AM05 run on YAlGeO5 in Pbam, Ge-site Ga, 1 out of 4 finished: net spin magnetic moment per cell = 0.993 μB, max. atomic spin moment m_s = 0.156 μB
PET-OMAD-S+D3(BJ) (machine-learned potential) run on Ge5C3 in I-42m finished: Hill-averaged shear modulus G_H = 101.6 GPa, isotropic Young's modulus in the Voigt–Reuss–Hill (VRH) scheme = 246.4 GPa, elastic stiffness coefficient c11 = 241.7 GPa, elastic stiffness coefficient c12 = 86.00 GPa, elastic stiffness coefficient c13 = 97.87 GPa, elastic stiffness coefficient c33 = 237.7 GPa
r²SCAN run on YAg5 in F-43m, neutral vacant Y site, 24-atom host supercell finished: mean outward displacement of first-shell atoms from the defect site = 0.010 angstrom, maximum change in position of a host atom = 0.079 angstrom
BEEF-vdW run on YMnB4 in Pbam, Mn-site Ni, 1 out of 8 finished: mean density of states in a window of roughly ±0.4 eV centred on E_F = 0.329 states/eV per atom, spin polarization near the Fermi level = -6.14 %, net spin magnetic moment per cell = 7.651 μB, max. atomic spin moment m_s = 1.718 μB
HSE run on Be2CdZn2Se5 in R3m finished: a-axis length = 3.924 angstrom, cell parameter along the c axis = 48.86 angstrom
r²SCAN run on Hg2Zn5S4Se3 in Cm, neutral vacant S site (site 2 of 4), 42-site supercell, all Δμ = 0 relative to the elemental phases finished: defect formation energy = 4.07 eV
HSE run on Ni5Au in Cmmm (remark: doubtful: the cell isn't fully relaxed) finished: net magnetization = 0.77 Bohr magnetons per atom
HSE run on HfSeHBr, neutral Hf vacancy in a sheet, 36-atom cell (remark: doubtful) finished: ionization potential = 6.66 eV
rVV10 run on U4Co3PtSn2 in Amm2 (remark: doubtful: the cell and its end members may not have kept one structure) finished: energy of mixing ΔE_mix (reference states: U2Co2Sn and U2Pt2Sn, both in space group P4/mbm) = 16.29 meV/atom
MS1 run on NaFeGe2O6 pyroxene(001), 5.3-Å-thick slab (remark: not the ground state) finished: ionization potential = 6.57 eV
PET-MAD-S 1.6 (machine-learned potential) run on Sr2BiI in R-3m finished: volume = 41.2 A^3/atom
r²SCAN run on VFeSb in P63/mmc, neutral V-on-Fe antisite, 36-atom cell (remark: doubtful) finished: mean outward displacement of first-shell atoms from the defect site = 0.019 angstrom, maximum change in position of a host atom = 0.131 angstrom
r²SCAN-L run on FeSi2 in P4/mmm, Ga substituting for Si, 1 in 16 (remark: doubtful: it includes the strain energy of another functional's geometry) finished: substitution energy E_sub = -0.01 eV
HSE run on CaLaSi2(001) in Cmcm, 9.8-Å-thick slab finished: mean density of states in a window of roughly ±0.2 eV centred on E_F = 0.421 states/eV per atom
WC run on Zr3Pt4 in R-3, Pt-site Al (site 1 of 3), 1 out of 16 finished: mean density of states in a window of roughly ±0.4 eV centred on E_F = 0.649 states/eV per atom
GGA-PBEsol run on Ba3FeTa2O9 in P-3m1 finished: a-axis length = 5.739 angstrom, cell parameter along the c axis = 7.057 angstrom, volumetric mass density = 8.034 g/cm3, ⟨d_NN⟩ = 2.159 angstrom, Ta–neighbour distance averaged over the 6 closest atoms = 2.003 angstrom
r²SCAN run on CaMgLa2 in P4mm finished: volume = 35.3 A^3/atom
HSE run on ZnVAlO4 in Imma, neutral antisite vanadium on the Al sublattice, 28-site supercell, all Δμ = 0 relative to the elemental phases (remark: doubtful: it includes the strain energy of another functional's geometry) finished: defect formation energy = 1.01 eV
MS-PBEl run on Al5AsSb4 in Imm2 (remark: doubtful: it includes the strain energy of another functional's geometry) finished: enthalpy of formation = -0.25 eV atom⁻¹
r²SCAN run on Ru4Rh3Ni(11-20) in P-6m2, 6.7-Å-thick slab finished: net magnetization = 0.44 Bohr magnetons per atom
r²SCAN run on RhNiCuZn(110) in F-43m, 6.1-Å-thick slab finished: mean density of states in a window of roughly ±0.2 eV centred on E_F = 0.784 states/eV per atom, spin polarization near the Fermi level = -55.81 %, max. atomic spin moment m_s = 0.697 μB
r²SCAN+D3(BJ) run on Hf3ZrS8 in R-3m, sheet, 2 layers finished: ionization potential = 6.70 eV
PET-OMAD-S+D3(BJ) (machine-learned potential) run on ZrSnS3Se in C2/m, Sn-site Sb (next to 4 S and 2 Se), 1 out of 4 finished: substitution energy E_sub = 0.59 eV
GGA-PBEsol run on Rb2LiTiCl6(10-10) in P-3m1, 6.0-Å-thick slab finished: calculated band gap E_g = 0.00 eV